Compound  Symmetry  Case  Theory  Remark  Result
CuAs2O6  C2/m  at 300 K  r²SCAN  -  lattice thermal conductivity (a) 19 W/(m K); lattice thermal conductivity (b) 18 W/(m K); lattice thermal conductivity (c) 9.0 W/(m K)
Ag2CaSe2  P-3m1  -  r²SCAN  -  mean phonon frequency (Ag) 69 cm-1; mean phonon frequency (Ca) 158 cm-1; mean phonon frequency (Se) 130 cm-1
Ba3Sc2O5F2  I4/mmm  -  r²SCAN  -  rms displacement at 298 K (F, c) 0.104 Å; rms displacement at 298 K (F, perpendicular to c) 0.147 Å
Cu2Sb-type manganese aluminum germanide  -  -  r²SCAN  -  rms displacement at 298 K (Mn, c) 0.064 Å; rms displacement at 298 K (Mn, perpendicular to c) 0.072 Å; rms displacement at 298 K (Al, c) 0.071 Å; rms displacement at 298 K (Al, perpendicular to c) 0.086 Å; rms displacement at 298 K (Ge, c) 0.067 Å; rms displacement at 298 K (Ge, perpendicular to c) 0.074 Å
RbSmSe2  R-3m  holes  HSE06  -  highest power factor over relaxation time (300 K) 10 ×10¹⁰ W/(m K² s); highest power factor over relaxation time (600 K) 23 ×10¹⁰ W/(m K² s); highest power factor over relaxation time (900 K) 40 ×10¹⁰ W/(m K² s)
KLuS2  R-3m  holes  r2SCAN+SOC  -  highest power factor over relaxation time (300 K) 8.8 ×10¹⁰ W/(m K² s); highest power factor over relaxation time (600 K) 22 ×10¹⁰ W/(m K² s); highest power factor over relaxation time (900 K) 37 ×10¹⁰ W/(m K² s)
Yb2CuGe4O12  P-1  at 300 K  r²SCAN  -  lattice thermal conductivity 4.2 W/(m K); isotopically pure lattice thermal conductivity 4.2 W/(m K); lattice thermal conductivity in 100 nm grains 3.0 W/(m K); lattice thermal diffusivity 1.8 mm²/s; isochoric heat capacity 2.37 MJ/(m³ K); heat capacity weighted anharmonic linewidth percent of frequency 1.9
Al2MgSe3Te  P1  -  r2SCAN and r2SCAN+rVV10  signs depend on the cell's orientation  Pockels coefficient (r31) -0.58 pm/V; Pockels coefficient (r51) 0.37 pm/V; Pockels coefficient (r42) -0.34 pm/V; Pockels coefficient (r13) 0.30 pm/V; Pockels coefficient (r33) -0.28 pm/V; Pockels coefficient (r32) 0.22 pm/V